Simulation summary

crystal & functional & result \\
\hline
Σ13(510) CSL boundary in Cu with solute O placed interstitially at site no. 2 & r2SCAN meta-GGA & average segregation energy per defect -1.21 eV; grain boundary energy (GBE) 0.36 J/m2; excess free volume 0.484 Å; resistance-area product 0.489 fΩ m² \\
C-doped Cu Σ5(210) grain boundary (interstitial site 2, 2× cell) & r2SCAN (on a learned potential's structure, coarse mesh) & average segregation energy per defect -0.94 eV; grain boundary energy (GBE) 0.46 J/m2 \\
O-doped Ru (20-23) GB (interstitial site 3) & r2SCAN (on a learned potential's structure, grain ang: 16, mesh ang: 32, relaxed ang: 12) & average segregation energy per defect -1.07 eV \\